Computed values

(0001) Sr3Ni2H9 surface (P-3m1) by r2SCAN meta-GGA => work function 1.49 eV